[GGA-PBEsol] ordered Hg0.75Cd0.25Te (space group P-43m): volume = 34.4 Å³ per atom